Computed values

1. ErTe₂Tl (R3̄m, No. 166): r²SCAN and r²SCAN+rVV10 highest polar longitudinal frequency 161 cm-1